| Crystal | Space group | Case | Method | G_Hill [GPa] | E_Hill [GPa] | Polycrystalline Poisson's ratio ν (Hill average) | Longitudinal sound velocity v_l (polycrystalline) [km/s] | v_t (polycrystal) [km/s] | θ_D from the mean sound velocity [K] |
|---|---|---|---|---|---|---|---|---|---|
| Ni4PtGeSi2 | Pmm2 | 1 + 1 superlattice | PET-OMat-S (machine-learned potential) | 44.62 | 122.7 | 0.375 | 4.881 | 2.185 | 317.0 |